According to r²SCAN+rVV10, the band of the Si-O stretch of OH bonded to Si (mixed with the bend of OH bonded to Si; motion of the slab's own bonds; 5 modes per cell) at the reacting site before the step O-H* + Hf(MeCp)2Me(OMe) → O-Hf(MeCp)2(OMe)* + CH4 on α-cristobalite SiO$_2$(101) with a single-silanol density of 4.9 nm⁻² (1.6 nm² cell) (remark: such values missed their lab check in r2SCAN+rVV10) has a ν̃_harm of the band's lowest-wavenumber component of 891 cm^-1 and a highest harmonic normal-mode frequency within the band of 957 cm^-1.